Au (Fm-3m) | DFT (LDA) | unit-cell parameter a: 4.054 angstrom | calculated density: 19.64 g/cm3 | mean nearest-neighbor separation: 2.867 angstrom | shortest interatomic distance: 2.867 angstrom; vs measured: a = 4.079 Å (298 K), density = 19.3 g/cm³ (pure)
Mo2SSe2Te (P3m1), vanadium substitutional on molybdenum (next to 3 S and 3 Se), 25% V substitution | PBE+D3(BJ) | unit-cell parameter a: 3.299 angstrom | lattice constant c: 25.26 angstrom | ⟨d⟩ from the doped site to its 6 NNs: 2.435 angstrom | change in cell volume per atom: -0.906 %
tantalum monoboride, (001) film, ~8 Å thick | DFT-PBEsol | unit-cell parameter a: 3.266 angstrom | length of lattice vector b: 8.654 angstrom | mean nearest-neighbor separation: 2.068 angstrom | thickness t measured between outermost atomic centres: 6.130 angstrom
Sn2Ge3Si7 (P3m1) | DFT (r2SCAN) | unit-cell parameter a: 3.995 angstrom | lattice constant c: 19.92 angstrom
N-phase sodium niobate, zinc substitutional on sodium, 12.5% Zn substitution | DFT-PBEsol | unit-cell parameter a: 5.443 angstrom | lattice constant c: 13.63 angstrom | ⟨d⟩ from the doped site to its 6 NNs: 2.257 angstrom | change in cell volume per atom: -2.175 %
theta-Al2Cu | DFT (LDA) | unit-cell parameter a: 5.948 angstrom | lattice constant c: 4.791 angstrom; vs measured: a = 6.07, c = 4.87 Å (θ)
Zr2Se2TeS, sheet | DFT-PBEsol | unit-cell parameter a: 3.743 angstrom | mean nearest-neighbor separation: 2.638 angstrom | thickness t measured between outermost atomic centres: 3.491 angstrom | avg. distance from Te to its 3 NNs: 2.903 angstrom | avg. distance from S to its 3 NNs: 2.539 angstrom
Hf3Ge3N8 (R3), C substituting for N (next to 3 Hf), 6.25% C | DFT-PBE | unit-cell parameter a: 10.23 angstrom | lattice constant c: 6.393 angstrom | ⟨d⟩ from the doped site to its 3 NNs: 2.082 angstrom | change in cell volume per atom: 1.233 %
rutile (titanium dioxide), fluorine substitutional on oxygen, substituted fraction x = 1/16 | DFT-PBEsol | unit-cell parameter a: 4.615 angstrom | lattice constant c: 2.949 angstrom | ⟨d⟩ from the doped site to its 3 NNs: 2.140 angstrom | change in cell volume per atom: 1.137 %
MgZnO2 (Cmmm) | DFT-PBE | unit-cell parameter a: 7.868 angstrom | length of lattice vector b: 7.890 angstrom | lattice constant c: 3.299 angstrom
Ge5Si9 (Imm2), phosphorus substitutional on silicon (site 5 of 9), 5.56% P substitution | DFT-PBEsol | unit-cell parameter a: 3.897 angstrom | length of lattice vector b: 3.894 angstrom | lattice constant c: 38.42 angstrom | ⟨d⟩ from the doped site to its 4 NNs: 2.374 angstrom | change in cell volume per atom: -0.555 %
BiSbSeTe2 (C2/m) | PBE+D3(BJ) | unit-cell parameter a: 19.82 angstrom | length of lattice vector b: 4.244 angstrom | lattice constant c: 7.366 angstrom | calculated density: 7.181 g/cm3 | mean nearest-neighbor separation: 3.003 angstrom | β angle of the conventional unit cell: 97.06 °